DFT results

According to MACE-MPA-0 (machine-learned potential), Zr3V in Fm-3m (remark: doubtful: the cell and its end members may not have kept one structure) has an enthalpy of mixing ΔH_mix with respect to pure Im-3m vanadium and Im-3m zirconium of 102.2 meV/atom.